formula	case	functional	remark	result
clean TiN(100) surface	reaction 2 PC4H10O3* → PC4H10O2* + PC4H9O3* + HO* at a full inhibitor layer of butylphosphonic acid (bound by BuPO3H2 → PC4H10O3* + ½ H2; 5.6 per nm²), supercell area of 1.78 nm²	rev-vdW-DF2//r²SCAN+rVV10	r2SCAN+rVV10 missed its lab check on layers' densities and losses	barrier height 2.65 eV
a-HfO₂ with 6.7 F/nm²	reaction C4H9S* → C4H8 + S* + H* at a full inhibitor layer of butanethiol (bound by BuSH + F* → C4H9S* + HF; 4.2 per nm²), supercell area of 1.19 nm²	ωB97M-V//r²SCAN+rVV10	r2SCAN+rVV10 missed its lab check on layers' densities and losses; one patch of a glass that a learned potential made; the slab has a lower form	barrier height 2.70 eV; ΔE_r (products adsorbed on the surface) 1.25 eV; ΔE_rxn (separated products) 1.86 eV; product desorption energy 0.62 eV